Calculated properties

VSbO5 in C2/c
functional: DFT-PBEsol
calculated widest DOS gap near the Fermi level E_F: 1.898 eV
calculated energy gap between occupied and unoccupied states: 1.898 eV